crystal, symmetry, functional, result
Fe3Ni3Al2, Pmmm, r2SCAN, "resistivity × MFP, worst axis 11.4 ×10⁻¹⁶ Ω m²; transport spin polarization P_t 72 %"
Sr2Pt3Cu intermetallic, R-3m, r2SCAN, "resistivity × MFP, worst axis 16.6 ×10⁻¹⁶ Ω m²"